Formula  Space group  Functional  DOS within ~0.2 eV of EF [states/eV per atom]  Drude plasma energy ħω_p averaged over directions [eV]  ħω_p,ab [eV]  Drude plasma energy ħω_p along the c axis [eV]  Orientation-averaged ρλ product [10⁻¹⁶ Ω m²]  Resistivity–mean free path product in the basal plane [10⁻¹⁶ Ω m²]
NbCu2Al3  P4/mmm  r2SCAN  0.350  5.006  5.144  4.719  13.05  12.13